Computed values

α-quartz SiO2(0001) with 9.7 geminal silanols per nm² after addition of 4.2 HCl per nm², recoil ejection of HCl from the surface, kick along the outward normal to the group HCl as a whole, which has no covalent bonds to the surface and whose H lies 0.93 Å below the highest atom, 1.44 nm² cell at 0 K, one trajectory after a recoil of 0.381 eV by r2SCAN molecular dynamics (remark: may be off, as the trajectory didn't conserve energy well) → m(HCl) within the atomic spheres at t = 35.8 fs 0.00 Bohr magnetons, m(HCl) within the atomic spheres at t = 74.8 fs 0.00 Bohr magnetons, m(HCl) within the atomic spheres at t = 113.8 fs 0.00 Bohr magnetons, m(HCl) within the atomic spheres at t = 157.3 fs 0.00 Bohr magnetons, m(HCl) within the atomic spheres at t = 203.8 fs 0.00 Bohr magnetons, m(HCl) within the atomic spheres at t = 254.8 fs 0.00 Bohr magnetons